DFT results

1. aqueous Ga(OH)2(H2O)-NHGa(OH)2(H2O), before any attack on the bond shown by the dash: B3LYP-D4/C-PCM internuclear distance of the scissile Ga–N bond to the leaving group 1.963 Å